Calculated properties

When AlGa₂N₃ (Immm) (+0.5% uniaxial strain along [001]) is calculated with r²SCAN, the maximum distance from N to its first-shell neighbors is 2.128 Å and the mean ε_trans is -0.097 %.
When Ge₃N₈Si₂Sn (Pm) (+1% biaxial strain in the (001) plane) is calculated with GGA-PBEsol, the maximum distance from N to its first-shell neighbors is 2.011 Å and the (001) out-of-plane strain is -0.748 %.
When GaIn₅N₆ (Pmm2) (+4.5% biaxial strain in the (001) plane) is calculated with GGA-PBE, the maximum distance from N to its first-shell neighbors is 2.228 Å and the (001) out-of-plane strain is -6.028 %.
When Ga₅InN₆ (Cm) (-0.5% biaxial strain in the (001) plane) is calculated with GGA-PBEsol, the maximum distance from N to its first-shell neighbors is 2.127 Å and the (001) out-of-plane strain is 0.340 %.
We ran GGA-PBEsol on AlGaInN₃ (Imm2) (+3.6% biaxial strain in the (001) plane) and found that its maximum distance from N to its first-shell neighbors is 2.149 Å and its (001) out-of-plane strain is -4.584 %.
When GeN₈Si₅ (Pm) (-3% biaxial strain in the (001) plane) is calculated with GGA-PBEsol, the maximum distance from N to its first-shell neighbors is 1.818 Å and the (001) out-of-plane strain is 2.221 %.
We ran GGA-PBE on HfMoN₂ (Imm2) and found that its maximum distance from N to its first-shell neighbors is 2.289 Å.
We ran GGA-PBE on InN₆Sc₅ (C2/m) (-1.6% biaxial strain in the (001) plane) and found that its maximum distance from N to its first-shell neighbors is 2.380 Å and its (001) out-of-plane strain is 1.089 %.